DFT results

optB88-vdW//rev-vdW-DF2 predicts that the dissociation of adsorbed Mo(NH)F₂ into adsorbed MoNF₂ and H on Mo/N-terminated β-Mo₂N(001) (remark: this method puts whole depositions too far uphill) has a reaction energy (each species adsorbed separately) of 0.08 eV. r2SCAN+rVV10//rev-vdW-DF2 gives Al(C₂H₅)₃ on Al-terminated θ-CuAl₂(001) (remark: the same calculation in rev-vdW-DF2 missed its lab check) an adsorption energy (negative if bound) of -1.34 eV and a formation energy (against Al(s), CH4(g) and H2(g)) of 3.54 eV.